H at the fcc Au Σ5 (210)[001] symmetric tilt GB, solute concentration at the boundary of 1 atom/0.76 nm²
functional: PBEsol
remark: the same calculation in r2SCAN missed its lab check
segregation energy from an interstitial site in bulk Au (negative if bound) (most stable site): -0.38 eV